First-principles data

1. CrC$_{2}$ (P6/mmm, hexagonal): SCAN (remark: not the ground state) net magnetic moment μ 0.79 μB/atom
2. VS (Cm), on the lattice of NbS: r2SCAN+rVV10 net magnetic moment μ 0.96 μB/atom